Relaxed structures from a DFT study of Ga on Ge's site next to P on Ge's site in Ge (Fd-3m); at the measured lattice

They can include metastable forms, forms that only their symmetry keeps from distorting, and reference structures, such as a clean host or a free molecule. Many lattices were held, and may come from another functional. Learned potentials proposed many of the starting structures, and made any amorphous part.

A supercell with the defect (1 Ga, 214 Ge and 1 P atoms), relaxed in r2SCAN:
216
Lattice="-16.9712 0.0001 0 -0.0001 16.9732 0 0 0 -16.9735" pbc="T T T"
Ge -16.259 0.71 -16.26
Ge -10.604 0.71 -16.266
Ge -4.946 0.705 -16.267
Ge -13.437 3.538 -16.265
Ge -7.783 3.531 -16.265
Ge -2.119 3.541 -16.267
Ge -16.267 6.381 -16.269
Ge -10.612 6.365 -16.265
Ge -4.961 6.353 -16.266
Ge -13.453 9.196 -16.268
Ge -7.784 9.186 -16.258
Ge -2.121 9.223 -16.295
Ge -16.296 12.021 -16.293
Ge -10.613 12.019 -16.265
Ge -4.933 11.995 -16.271
Ge -7.779 14.846 -16.266
Ge -2.095 14.831 -16.273
Ge -13.425 14.861 -16.265
Ge -12.02 2.124 -14.853
Ge -6.362 2.121 -14.853
Ge -0.706 2.125 -14.853
Ge -14.855 4.959 -14.859
Ge -9.194 4.951 -14.852
Ge -3.534 4.953 -14.851
Ge -12.029 7.786 -14.858
Ge -0.722 7.799 -14.871
Ge -14.867 10.626 -14.871
Ge -9.195 10.608 -14.852
Ge -6.347 13.437 -14.867
Ge -3.534 16.249 -14.868
Ge -9.191 16.266 -14.852
Ge -6.363 7.776 -14.848
Ge -3.533 10.583 -14.845
Ge -12.022 13.438 -14.85
Ge -0.681 13.437 -14.844
Ge -14.845 16.267 -14.848
Ge -16.267 9.196 -13.453
Ge -13.435 0.709 -13.435
Ge -7.778 0.706 -13.437
Ge -2.12 0.696 -13.448
Ge -16.265 3.539 -13.438
Ge -10.609 3.536 -13.436
Ge -4.948 3.535 -13.437
Ge -13.439 6.366 -13.439
Ge -7.781 6.363 -13.435
Ge -2.117 6.373 -13.445
Ge -10.612 9.192 -13.437
Ge -4.96 9.193 -13.425
Ge -13.444 12.017 -13.444
Ge -7.768 12.018 -13.447
Ge -2.121 12.02 -13.448
Ge -10.607 14.849 -13.436
Ge -4.946 14.846 -13.438
Ge -16.265 14.862 -13.424
Ge -14.849 2.125 -12.024
Ge -9.192 2.123 -12.024
Ge -3.532 2.116 -12.031
Ge -12.022 4.953 -12.025
Ge -6.362 4.951 -12.023
Ge -0.709 4.954 -12.026
Ge -14.855 7.787 -12.032
Ge -9.194 7.78 -12.023
Ge -3.534 7.779 -12.025
Ge -12.023 10.612 -12.025
Ge -6.369 10.607 -12.016
Ge -0.705 10.609 -12.032
Ge -14.847 13.438 -12.024
Ge -9.185 13.436 -12.03
Ge -3.529 13.432 -12.027
Ge -12.02 16.266 -12.023
Ge -6.361 16.265 -12.026
Ge -0.705 16.274 -12.017
Ge -16.264 0.711 -10.603
Ge -10.608 0.707 -10.608
Ge -4.949 0.707 -10.61
Ge -13.436 3.537 -10.609
Ge -7.779 3.536 -10.608
Ge -2.122 3.535 -10.607
Ge -16.265 6.366 -10.611
Ge -10.609 6.364 -10.608
Ge -4.948 6.365 -10.607
Ge -13.437 9.193 -10.611
Ge -7.783 9.193 -10.603
Ge -2.119 9.194 -10.613
Ge -16.265 12.02 -10.612
Ge -10.606 12.021 -10.605
Ge -4.95 12.022 -10.609
Ge -13.436 14.849 -10.606
Ge -7.779 14.85 -10.61
Ge -2.122 14.85 -10.61
Ge -12.021 2.123 -9.195
Ge -6.362 2.124 -9.196
Ge -0.707 2.118 -9.19
Ge -14.849 4.952 -9.197
Ge -9.192 4.952 -9.195
Ge -3.532 4.959 -9.188
Ge -12.02 7.781 -9.196
Ge -6.362 7.78 -9.193
Ge -0.706 7.781 -9.197
Ge -14.85 10.61 -9.196
Ge -9.186 10.61 -9.188
Ge -3.534 10.608 -9.199
Ge -12.027 13.436 -9.188
Ge -6.363 13.437 -9.197
Ge -0.704 13.438 -9.199
Ge -14.849 16.266 -9.193
Ge -9.193 16.266 -9.196
Ge -3.534 16.267 -9.197
Ge -13.436 0.706 -7.778
Ge -7.781 0.709 -7.781
Ge -2.123 0.699 -7.771
Ge -16.264 3.531 -7.783
Ge -10.608 3.536 -7.779
Ge -4.949 3.538 -7.779
Ge -13.435 6.363 -7.781
Ge -7.778 6.365 -7.778
Ge -2.119 6.376 -7.768
Ge -16.259 9.188 -7.782
Ge -10.604 9.193 -7.782
Ge -4.946 9.194 -7.777
Ge -13.446 12.019 -7.768
Ge -7.771 12.023 -7.77
Ge -2.12 12.021 -7.785
Ge -16.265 14.847 -7.777
Ge -10.61 14.85 -7.778
Ge -4.956 14.857 -7.786
Ge -14.849 2.121 -6.365
Ge -9.193 2.124 -6.364
Ge -3.534 2.125 -6.366
Ge -0.705 4.945 -6.373
Ge -12.02 4.951 -6.365
Ge -6.361 4.954 -6.363
Ge -14.845 7.776 -6.365
Ge -9.191 7.78 -6.364
Ge -12.014 10.607 -6.371
Ge -6.353 10.604 -6.354
Ge -0.704 10.607 -6.374
Ge -9.195 13.436 -6.365
Ge -3.537 13.442 -6.381
Ge -12.024 16.264 -6.363
Ge -6.366 16.269 -6.368
Ge -0.702 16.257 -6.356
Ge -3.533 7.796 -6.348
Ge -14.864 13.436 -6.348
Ge -4.956 0.714 -4.956
Ge -16.265 6.352 -4.961
Ge -13.425 9.193 -4.96
Ge -7.787 14.856 -4.955
Ge -16.265 0.705 -4.946
Ge -10.61 0.706 -4.948
Ge -13.436 3.534 -4.948
Ge -7.779 3.538 -4.949
Ge -2.122 3.538 -4.95
Ge -10.607 6.364 -4.948
Ge -4.945 6.366 -4.945
Ge -7.779 9.194 -4.945
Ge -2.095 9.201 -4.93
Ge -16.271 11.995 -4.929
Ge -10.611 12.021 -4.948
Ge -4.947 12.043 -4.947
Ge -13.438 14.845 -4.944
Ge -2.141 14.848 -4.947
Ge -12.027 2.116 -3.535
Ge -6.363 2.125 -3.535
Ge -0.704 2.127 -3.537
Ge -14.847 4.952 -3.537
Ge -9.185 4.958 -3.535
Ge -3.529 4.955 -3.53
Ge -12.022 7.778 -3.536
Ge -6.347 7.795 -3.536
Ge -0.681 7.772 -3.535
Ge -14.843 10.581 -3.533
Ge -9.197 10.607 -3.535
Ge -3.519 10.642 -3.518
Ge -12.026 13.43 -3.529
Ge -6.379 13.441 -3.54
Ge -0.742 13.42 -3.519
Ge -14.865 16.249 -3.535
Ge -9.195 16.266 -3.535
Ge -3.537 16.282 -3.54
Ge -13.446 0.696 -2.118
Ge -7.77 0.698 -2.122
Ge -2.12 0.713 -2.12
Ge -16.265 3.54 -2.119
Ge -10.606 3.533 -2.12
Ge -4.95 3.537 -2.121
Ge -13.444 6.372 -2.116
Ge -7.768 6.375 -2.117
Ge -2.121 6.376 -2.119
Ge -16.297 9.222 -2.119
Ge -10.613 9.193 -2.118
Ge -4.933 9.198 -2.094
Ge -13.449 12.019 -2.117
Ge -7.785 12.02 -2.118
P -2.137 12.035 -2.134
Ge -16.272 14.83 -2.094
Ge -10.611 14.849 -2.12
Ge -4.947 14.848 -2.141
Ge -14.85 2.124 -0.708
Ge -9.186 2.117 -0.709
Ge -3.534 2.127 -0.706
Ge -6.369 4.944 -0.706
Ge -12.023 4.953 -0.711
Ge -0.705 4.96 -0.708
Ge -14.867 7.799 -0.725
Ge -9.195 7.78 -0.707
Ge -3.533 7.773 -0.682
Ge -12.029 10.607 -0.706
Ge -6.373 10.605 -0.703
Ga -0.743 10.647 -0.742
Ge -14.843 13.435 -0.68
Ge -9.197 13.436 -0.706
Ge -3.519 13.42 -0.741
Ge -12.014 16.272 -0.706
Ge -6.353 16.255 -0.703
Ge -0.704 16.275 -0.706

A supercell with the defect (1 Ga, 438 Ge and 1 P atoms), relaxed in r2SCAN:
440
Lattice="-14.1427 8.4867 16.9735 -8.4855 -16.9732 -14.1446 5.6571 -5.6578 22.6313" pbc="T T T"
Ge -7.777 -13.436 -10.61
Ge -12.021 -14.852 -9.194
Ge -7.778 -16.267 -7.78
Ge -10.607 -13.436 -7.781
Ge -6.364 -17.68 -6.365
Ge -9.192 -14.852 -6.364
Ge -12.021 -12.022 -6.365
Ge -6.363 -12.022 -6.365
Ge -13.436 -13.437 -4.951
Ge -7.779 -13.436 -4.95
Ge -10.608 -10.608 -4.951
Ge -4.95 -10.608 -4.951
Ge -12.022 -14.851 -3.536
Ge -6.365 -14.851 -3.536
Ge -14.849 -12.023 -3.536
Ge -9.193 -12.022 -3.536
Ge -12.021 -9.194 -3.536
Ge -6.365 -9.193 -3.536
Ge -3.536 -6.364 -3.536
Ge -7.78 -16.266 -2.122
Ge -10.607 -13.438 -2.122
Ge -4.951 -13.437 -2.123
Ge -13.435 -10.608 -2.121
Ge -7.779 -10.609 -2.123
Ge -10.607 -7.779 -2.122
Ge -4.95 -7.78 -2.123
Ge -2.122 -4.952 -2.122
Ge -6.364 -17.677 -0.704
Ge -9.191 -14.852 -0.706
Ge -12.019 -12.022 -0.704
Ge -6.363 -12.023 -0.708
Ge -14.85 -9.194 -0.707
Ge -9.192 -9.194 -0.707
Ge -3.533 -9.193 -0.709
Ge -6.363 -6.364 -0.707
Ge -3.534 -3.537 -0.704
Ge -10.606 -16.266 0.707
Ge -4.948 -16.259 0.713
Ge -13.436 -13.437 0.706
Ge -7.775 -13.437 0.708
Ge -16.266 -10.608 0.707
Ge -10.604 -10.607 0.71
Ge -4.948 -10.609 0.704
Ge -13.437 -7.779 0.706
Ge -7.782 -7.777 0.702
Ge -2.121 -7.782 0.708
Ge -4.952 -4.954 0.709
Ge -10.609 -4.949 0.706
Ge -2.122 -2.122 0.706
Ge -9.191 -17.679 2.122
Ge -12.02 -14.852 2.122
Ge -6.363 -14.838 2.137
Ge -14.85 -12.022 2.122
Ge -9.187 -12.025 2.127
Ge -3.534 -12.023 2.117
Ge -17.677 -9.194 2.122
Ge -12.022 -9.193 2.122
Ge -6.366 -9.192 2.112
Ge -14.848 -6.365 2.122
Ge -9.193 -6.363 2.121
Ge -3.533 -6.37 2.127
Ge -6.364 -3.534 2.122
Ge -0.707 -3.537 2.122
Ge -3.535 -0.706 2.122
Ge -4.95 -19.095 3.536
Ge -7.777 -16.265 3.538
Ge -10.607 -13.436 3.538
Ge -19.092 -10.608 3.536
Ge -13.436 -10.609 3.536
Ge -7.777 -10.591 3.539
Ge -21.922 -7.779 3.535
Ge -16.264 -7.779 3.536
Ge -10.611 -7.777 3.533
Ge -4.967 -7.781 3.538
Ge -13.435 -4.95 3.535
Ge -2.122 -4.951 3.538
Ge -7.78 -4.947 3.533
Ge -10.607 -2.121 3.535
Ge -4.949 -2.121 3.536
Ge -2.121 0.707 3.536
Ge -4.925 -13.43 3.555
Ge -2.128 -10.634 3.557
Ge -9.203 -9.191 4.95
Ge -6.365 -6.354 4.949
Ge -3.535 -20.509 4.951
Ge -6.36 -17.678 4.954
Ge -3.511 -14.86 4.955
Ge -9.178 -14.838 4.951
Ge -17.678 -12.023 4.95
Ge -12.022 -12.023 4.951
Ge -6.348 -11.989 4.969
Ge -20.507 -9.194 4.95
Ge -14.85 -9.194 4.95
Ge -3.57 -9.212 4.969
Ge -17.679 -6.364 4.95
Ge -12.022 -6.365 4.951
Ge -0.721 -6.38 4.951
Ge -14.85 -3.536 4.95
Ge -9.192 -3.535 4.951
Ge -3.534 -3.535 4.951
Ge -6.364 -0.707 4.95
Ge -0.706 -0.707 4.951
Ge -7.776 -7.782 6.348
Ge -10.601 -16.26 6.366
Ge -4.949 -16.259 6.365
Ge -13.436 -13.438 6.365
Ge -7.76 -13.433 6.392
Ge -2.151 -13.41 6.364
Ge -16.265 -10.608 6.364
Ge -10.61 -10.61 6.366
P -4.964 -10.597 6.353
Ge -19.093 -7.779 6.365
Ge -13.437 -7.779 6.364
Ge -2.127 -7.8 6.391
Ge -16.265 -4.95 6.365
Ge -10.604 -4.954 6.363
Ge 0.7 -4.958 6.366
Ge -4.948 -4.948 6.366
Ge -13.435 -2.122 6.365
Ge -7.779 -2.121 6.364
Ge -2.121 -2.122 6.365
Ge -4.951 0.708 6.364
Ga -3.564 -11.995 7.749
Ge -6.347 -9.211 7.747
Ge -9.196 -17.684 7.782
Ge -3.535 -17.676 7.781
Ge -12.021 -14.851 7.78
Ge -6.357 -14.86 7.805
Ge -14.849 -12.023 7.78
Ge -9.198 -12.025 7.782
Ge -17.679 -9.193 7.779
Ge -12.022 -9.194 7.781
Ge -0.699 -9.2 7.806
Ge -20.506 -6.364 7.78
Ge -14.85 -6.364 7.78
Ge -9.186 -6.371 7.783
Ge -3.533 -6.36 7.781
Ge -17.678 -3.535 7.779
Ge -12.019 -3.537 7.78
Ge -6.363 -3.535 7.781
Ge -0.707 -3.536 7.78
Ge -14.849 -0.708 7.78
Ge -9.193 -0.706 7.78
Ge -3.535 -0.707 7.78
Ge -6.364 2.123 7.78
Ge -4.951 -19.093 9.193
Ge -7.785 -16.273 9.194
Ge -2.124 -16.254 9.192
Ge -10.609 -13.44 9.198
Ge -4.95 -13.408 9.165
Ge -19.094 -10.609 9.194
Ge -13.437 -10.608 9.195
Ge -7.76 -10.634 9.189
Ge -2.152 -10.608 9.165
Ge -16.265 -7.779 9.194
Ge -10.607 -7.781 9.194
Ge -4.925 -7.799 9.187
Ge 0.714 -7.773 9.194
Ge -19.092 -4.951 9.193
Ge -13.436 -4.951 9.193
Ge -7.777 -4.951 9.194
Ge -2.119 -4.949 9.197
Ge -16.264 -2.123 9.193
Ge -10.607 -2.122 9.194
Ge -4.95 -2.121 9.195
Ge 0.707 -2.121 9.194
Ge -13.436 0.706 9.193
Ge -7.779 0.708 9.194
Ge -2.122 0.708 9.194
Ge -3.535 -20.508 10.609
Ge -6.362 -17.68 10.61
Ge -9.191 -14.853 10.612
Ge -3.551 -14.834 10.591
Ge -17.678 -12.021 10.609
Ge -12.022 -12.022 10.609
Ge -6.358 -12.047 10.617
Ge -0.723 -12.005 10.592
Ge -14.85 -9.193 10.609
Ge -9.179 -9.195 10.596
Ge -3.511 -9.197 10.618
Ge -17.678 -6.365 10.609
Ge -12.021 -6.364 10.609
Ge -6.363 -6.38 10.596
Ge -0.705 -6.365 10.611
Ge -14.849 -3.536 10.609
Ge -9.193 -3.536 10.609
Ge -3.536 -3.535 10.609
Ge 2.122 -3.535 10.61
Ge -17.678 -0.707 10.609
Ge -12.021 -0.707 10.609
Ge -6.365 -0.706 10.609
Ge -0.708 -0.707 10.609
Ge -14.849 2.121 10.609
Ge -9.192 2.122 10.609
Ge -7.777 -19.095 12.022
Ge -10.609 -16.267 12.022
Ge -4.945 -16.26 12.017
Ge -13.437 -13.437 12.023
Ge -7.786 -13.437 12.03
Ge -2.122 -13.435 12.01
Ge -16.264 -10.609 12.022
Ge -10.601 -10.61 12.017
Ge -4.949 -10.609 12.015
Ge 0.702 -10.613 12.017
Ge -19.092 -7.779 12.023
Ge -13.435 -7.78 12.022
Ge -7.777 -7.782 12.022
Ge -2.121 -7.772 12.031
Ge -16.264 -4.951 12.023
Ge -10.607 -4.952 12.022
Ge -4.949 -4.957 12.016
Ge 0.707 -4.95 12.022
Ge -13.436 -2.122 12.023
Ge -7.779 -2.123 12.022
Ge -2.123 -2.121 12.023
Ge -16.265 0.708 12.023
Ge -10.607 0.707 12.023
Ge -4.95 0.707 12.022
Ge -13.436 3.537 12.023
Ge -7.779 3.536 12.023
Ge -9.192 -17.68 13.437
Ge -3.536 -17.679 13.435
Ge -12.021 -14.851 13.439
Ge -6.363 -14.853 13.437
Ge -0.71 -14.848 13.432
Ge -14.848 -12.023 13.438
Ge -9.194 -12.023 13.442
Ge -3.534 -12.023 13.433
Ge -17.677 -9.193 13.439
Ge -12.017 -9.194 13.434
Ge -6.36 -9.197 13.436
Ge -0.705 -9.195 13.437
Ge -14.849 -6.364 13.439
Ge -9.19 -6.365 13.436
Ge -3.534 -6.362 13.441
Ge 2.122 -6.365 13.438
Ge -17.679 -3.535 13.438
Ge -12.021 -3.535 13.438
Ge -6.363 -3.539 13.434
Ge -0.706 -3.534 13.439
Ge -14.85 -0.706 13.438
Ge -9.193 -0.706 13.439
Ge -3.534 -0.707 13.437
Ge -12.022 2.122 13.438
Ge -6.364 2.122 13.438
Ge -9.193 4.951 13.438
Ge -2.122 -16.265 14.849
Ge -4.95 -13.436 14.85
Ge 0.705 -13.437 14.849
Ge -13.433 -10.609 14.85
Ge -2.123 -10.609 14.85
Ge -4.949 -2.123 14.85
Ge -7.778 -16.266 14.851
Ge -16.264 -13.438 14.851
Ge -10.608 -13.437 14.853
Ge -19.093 -10.608 14.852
Ge -7.778 -10.608 14.851
Ge -16.265 -7.78 14.85
Ge -10.606 -7.78 14.85
Ge -4.95 -7.78 14.851
Ge 0.706 -7.78 14.851
Ge -13.436 -4.951 14.85
Ge -7.777 -4.951 14.85
Ge -2.121 -4.948 14.853
Ge -16.265 -2.122 14.851
Ge -10.609 -2.123 14.852
Ge 0.708 -2.121 14.852
Ge -13.437 0.707 14.852
Ge -7.779 0.707 14.851
Ge -10.608 3.536 14.852
Ge -13.436 6.364 14.851
Ge -14.849 -14.852 16.266
Ge -9.192 -14.852 16.266
Ge -3.536 -14.851 16.266
Ge -17.678 -12.023 16.266
Ge -12.021 -12.023 16.267
Ge -6.363 -12.024 16.266
Ge -0.707 -12.022 16.266
Ge -14.849 -9.194 16.265
Ge -9.192 -9.195 16.266
Ge -3.534 -9.194 16.266
Ge 2.122 -9.193 16.267
Ge -17.678 -6.363 16.267
Ge -12.021 -6.365 16.265
Ge -6.363 -6.366 16.266
Ge -0.706 -6.365 16.267
Ge -14.85 -3.535 16.267
Ge -9.192 -3.537 16.265
Ge -3.535 -3.535 16.267
Ge 2.122 -3.536 16.267
Ge -12.024 -0.706 16.27
Ge -6.364 -0.707 16.266
Ge -14.848 2.122 16.267
Ge -9.193 2.122 16.267
Ge -12.02 4.951 16.266
Ge -10.607 -16.267 17.68
Ge -13.437 -13.436 17.68
Ge -7.778 -13.438 17.68
Ge -2.122 -13.437 17.68
Ge -16.265 -10.61 17.678
Ge -10.608 -10.608 17.68
Ge -4.95 -10.609 17.68
Ge 0.706 -10.608 17.68
Ge -13.435 -7.779 17.679
Ge -7.78 -7.779 17.68
Ge -2.122 -7.78 17.68
Ge 3.535 -7.779 17.68
Ge -16.262 -4.953 17.679
Ge -10.606 -4.95 17.678
Ge -4.951 -4.95 17.68
Ge 0.707 -4.951 17.68
Ge -13.441 -2.124 17.687
Ge -7.779 -2.122 17.68
Ge -2.122 -2.12 17.68
Ge -10.607 0.707 17.681
Ge -4.95 0.707 17.68
Ge -13.435 3.536 17.68
Ge -7.778 3.536 17.68
Ge -12.02 -14.852 19.096
Ge -14.85 -12.022 19.096
Ge -9.192 -12.023 19.096
Ge -3.535 -12.023 19.096
Ge -17.676 -9.197 19.093
Ge -12.021 -9.193 19.096
Ge -6.363 -9.194 19.096
Ge -0.706 -9.194 19.095
Ge -14.847 -6.367 19.096
Ge -9.193 -6.364 19.096
Ge -3.534 -6.365 19.096
Ge 2.122 -6.365 19.096
Ge -12.017 -3.538 19.093
Ge -6.364 -3.535 19.095
Ge -0.706 -3.536 19.096
Ge -14.863 -0.708 19.11
Ge -9.192 -0.708 19.096
Ge -3.532 -0.703 19.096
Ge -12.023 2.121 19.096
Ge -6.364 2.121 19.095
Ge -16.265 -13.437 20.509
Ge -10.608 -13.436 20.51
Ge -13.436 -10.608 20.51
Ge -7.779 -10.607 20.51
Ge -2.122 -10.608 20.509
Ge -16.264 -7.788 20.502
Ge -10.608 -7.779 20.51
Ge -4.951 -7.779 20.51
Ge 0.707 -7.78 20.51
Ge -13.428 -4.951 20.503
Ge 3.535 -4.95 20.509
Ge -7.779 -4.95 20.509
Ge -2.122 -4.95 20.51
Ge -10.608 -2.122 20.51
Ge -4.949 -2.12 20.509
Ge 0.707 -2.12 20.51
Ge -13.438 0.705 20.512
Ge -7.779 0.706 20.509
Ge -10.609 3.536 20.509
Ge -13.436 6.365 20.509
Ge -14.85 -14.851 21.924
Ge -12.021 -12.022 21.925
Ge -6.365 -12.022 21.924
Ge -14.848 -9.194 21.925
Ge -9.193 -9.194 21.925
Ge -3.536 -9.193 21.924
Ge -12.021 -6.366 21.925
Ge -6.365 -6.365 21.925
Ge -0.707 -6.364 21.925
Ge 4.951 -6.364 21.925
Ge -14.841 -3.561 21.931
Ge -9.193 -3.537 21.925
Ge -3.537 -3.536 21.925
Ge 2.121 -3.535 21.925
Ge -12.024 -0.712 21.929
Ge -6.364 -0.707 21.925
Ge -9.192 2.121 21.925
Ge -12.025 4.948 21.924
Ge -13.436 -13.438 23.338
Ge -16.265 -10.607 23.339
Ge -10.608 -10.609 23.338
Ge -13.44 -7.775 23.342
Ge -7.779 -7.78 23.338
Ge -2.123 -7.779 23.338
Ge -4.951 -4.952 23.337
Ge 0.705 -4.95 23.338
Ge -10.609 -4.95 23.34
Ge -13.443 -2.123 23.341
Ge -7.779 -2.122 23.338
Ge -2.124 -2.124 23.338
Ge -10.609 0.707 23.339
Ge -4.95 0.707 23.338
Ge -7.779 3.537 23.339
Ge -14.866 -6.348 24.736
Ge -14.849 -12.022 24.754
Ge -12.022 -9.192 24.753
Ge -6.363 -9.193 24.753
Ge -9.193 -6.364 24.754
Ge -3.534 -6.365 24.753
Ge -12.026 -3.537 24.755
Ge -6.364 -3.536 24.754
Ge -0.705 -3.536 24.753
Ge -9.194 -0.708 24.754
Ge -3.535 -0.707 24.754
Ge -12.019 2.125 24.755
Ge -6.365 2.122 24.754
Ge -13.437 -10.607 26.166
Ge -10.609 -7.779 26.167
Ge -7.78 -4.951 26.166
Ge -2.121 -4.951 26.167
Ge -13.449 -4.948 26.165
Ge -10.61 -2.122 26.167
Ge -4.951 -2.122 26.166
Ge -7.78 0.707 26.167
Ge -10.606 3.538 26.167
Ge -14.852 -9.188 27.579
Ge -12.026 -6.361 27.579
Ge -6.364 -6.365 27.582
Ge -9.193 -3.535 27.583
Ge -3.536 -3.536 27.582
Ge -12.02 -0.708 27.584
Ge -6.364 -0.706 27.583
Ge -9.191 2.121 27.582
Ge -13.436 -7.779 28.995
Ge -10.608 -4.952 28.995
Ge -4.951 -4.95 28.996
Ge -7.778 -2.122 28.996
Ge -2.122 -2.121 28.996
Ge -10.606 0.706 28.996
Ge -4.95 0.707 28.996
Ge -12.022 -3.535 30.409
Ge -6.363 -3.536 30.411
Ge -9.192 -0.708 30.411
Ge -3.535 -0.707 30.411
Ge -10.608 -2.122 31.824
Ge -4.95 -2.123 31.825
Ge -7.78 0.707 31.824
Ge -10.608 3.536 31.825
Ge -6.363 -0.707 33.241
Ge -9.193 2.123 33.24
Ge -4.951 0.708 34.654
Ge -9.193 -0.707 36.069
